Simulation summary

SnSi2As4 (P-42m), neutral Si interstitial, 28-atom cell, from the pure elements by LDA (remark: doubtful: it includes the strain energy of another functional's geometry) => E_form 1.63 eV